r²SCAN+U predicts that Mo$_{2}$O$_{4}$(P$_{2}$O$_{7}$) (Pc) has a density of 3.47 g/cm³ and an energy above competing phases of 38 meV/atom.
HSE06+D3 gives ZnN$_{2}$O$_{2}$F$_{4}$ (C2/m) a calculated least direct gap of 3.27 eV, a density of 3.08 g/cm³ and an energy above competing phases of 42 meV/atom.
r²SCAN+rVV10 gives the (100) surface plane of Zn$_{3}$BeSe$_{4}$ (P$\bar{4}$3m) a surface energy of 0.80 J/m².
r²SCAN+rVV10 gives Pt3S2 (Cmmm) a volume of 17.6 Å³ per atom.
r²SCAN predicts that Al$_{2}$Si (Immm) has a spin polarisation of the current, negative for the minority spin of 0.00 %, a lowest plasma frequency of any direction of 11.70 eV, a highest plasma frequency of any direction of 12.92 eV, a resistivity times mean free path of 5.1 10⁻¹⁶ Ω m², a resistivity times mean free path, along the best axis of 4.9 10⁻¹⁶ Ω m² and a resistivity times mean free path, along the worst axis of 5.6 10⁻¹⁶ Ω m².
r²SCAN predicts that Au$_{3}$Si$_{4}$P$_{4}$H (P3m1) has a net moment of 0.00 μB per atom.
linear response in r²SCAN predicts that VMo$_{2}$C$_{2}$ (R$\bar{3}$m) has an electron-phonon coupling λ of 0.68.
r²SCAN gives HgTa$_{2}$O$_{6}$ (Pnma) an energy of formation of -2.50 eV per atom.
Boltzmann equation in r²SCAN gives β-cristobalite SiO2 (I-42d) (temperature: 300) a mean lattice thermal conductivity in r2SCAN at 300 K of 11.5 W/(m K), a lattice thermal conductivity in its worst direction at 300 K by the Boltzmann equation in r2SCAN of 10.71 W/(m K), a ratio of the best direction's lattice thermal conductivity to the worst's at 300 K by the Boltzmann equation in r2SCAN of 1.12, a mean width of the phonons, as a share of their frequency, at 300 K by the Boltzmann equation in r2SCAN of 2.58 % and a share of the lattice thermal conductivity that is tunnelling between modes at 300 K by the Boltzmann equation in r2SCAN of 4.59 %. Experiment gives SiO2 (amorphous, vitreous silica) a thermal conductivity of 1.4 W/(m K) (298 K).
r²SCAN+U predicts that AgVTeO$_{6}$ (Cc) has an energy of formation of -1.40 eV per atom.
r²SCAN gives TaCoGe (F$\bar{4}$3m) a volume of 15.1 Å³ per atom.
DD-r²SCANH with spin-orbit coupling gives ordered Zr$_{0.5}$Ti$_{0.5}$O$_{2}$ (P2$_{1}$) an excess of the least direct gap over the band gap by DD-r2SCANH of 0.03 eV.